W4Ta3Mo (space group No. 6) by PBE => V/N 17.2 Å³/atom
MnP-type PtSi, (010) surface, 7.3 Å film by LDA (remark: doubtful: it includes the strain energy of another functional's geometry) => E_surf 1.74 J/m^2
WTi3O8 (space group Cmmm), neutral Ti vacancy (site 1 of 2), 24-atom cell by PBE => mean outward relaxation of the nearest neighbours around the defect 0.165 Å, displacement d_max of the most displaced host atom 0.217 Å
HfSnO4 (space group No. 65) by PBE0@PBE => calculated energy band gap 4.91 eV
MgPbS2 (space group Pmmn), (010) surface, 8.5 Å film by r2SCAN => mean NN distance 2.655 Å, distance between the top and bottom atomic planes of the slab 5.793 Å, smallest interatomic separation 2.531 Å
KTlCl2 (space group No. 123) by PBE => calculated energy band gap 2.88 eV
L10 NiFe (space group No. 123), substitutional Pt impurity at the Ni site (Pt_Ni), under +0.75% of biaxial strain in the (001) plane, 25% Pt by PBEsol => unit cell dimension a 2.502 Å, c 3.648 Å, ⟨d_NN⟩ (dopant site, 12-fold coordination) 2.528 Å, relative change in mean atomic volume 4.710 %
Cd5S4Te (space group No. 119) by AM05 => V/N 27.2 Å³/atom
PtPdSi2 (space group No. 31), substitutional Au impurity at the Pd site (Au_Pd), 1 in 8 by SevenNet-l3i5 (machine-learned potential) => energy of substitution 1.46 eV
SnSi7 (space group No. 160) by PBEsol => unit cell dimension a 3.931 Å, c 38.75 Å
Ti2VC3 (space group No. 71), (001) surface, 4.5 Å film by r2SCAN => density of states within about 0.2 eV of the Fermi energy 0.517 states/eV per atom
HfZrS4 (space group No. 119), (100) surface, 5.1 Å film by PBEsol => calculated energy band gap 1.21 eV
CdInAlO4 (space group No. 74), substitutional Tl impurity at the Cd site (Tl_Cd), 1 in 4 by PBE => energy of substitution 1.47 eV
zircon-type ScPO4 (space group No. 141), substitutional Ge impurity at the P site (Ge_P), 1 in 6 by r2SCAN (remark: doubtful: the moment doesn't fit the electron count, so bands are partly filled on this k-mesh) => net spin magnetization integrated over the cell 0.792 μB, maximum local spin moment 0.084 μB
MgSnN2 (space group No. 160), neutral Mg on the Sn site (Mg_Sn), 28-atom cell by MS2 => calculated highest occupied to lowest unoccupied eigenvalue gap 0.216 eV
Pb5Sn2S4Se3 (space group No. 5), neutral S vacancy (V_S) (site 4 of 4), 28-atom cell by PBEsol => mean outward relaxation of the nearest neighbours around the defect -0.069 Å, displacement d_max of the most displaced host atom 0.112 Å
Bi2Sb2SeSTe4, sheet by SCAN => formation enthalpy -0.17 eV/atom
HfSi3O8 (space group No. 71) by LDA (remark: doubtful: it includes the strain energy of another functional's geometry) => formation enthalpy -3.09 eV/atom
PbNbO3 (space group No. 221), substitutional Al impurity at the Pb site (Al_Pb), 1 in 8 by LDA => density of states within about 0.4 eV of the Fermi energy 0.354 states/eV per atom
B20 MnSi (space group No. 198), (001) surface, 9.0 Å film by PBEsol => mean NN distance 2.310 Å, distance between the top and bottom atomic planes of the slab 7.543 Å, smallest interatomic separation 2.272 Å
TaWMoRu (space group No. 216), substitutional Au impurity at the Ru site (Au_Ru), 1 in 8 by PBEsol => density of states within about 0.4 eV of the Fermi energy 0.758 states/eV per atom
VMnP (space group P4/nmm) by MACE-MPA-0 (machine-learned potential) (remark: without LO-TO splitting) => maximum zone-center phonon frequency (no LO-TO splitting) 360 cm^-1
Pt6GaSn (space group No. 123), substitutional In impurity at the Sn site (In_Sn), 1 in 4 by PET-MAD-S 1.6 (machine-learned potential) => energy of substitution -0.25 eV
Cd2ZnSSe2 (space group No. 8), (010) surface, 6.3 Å film by PET-OMAD-S (machine-learned potential) => E_surf 0.40 J/m^2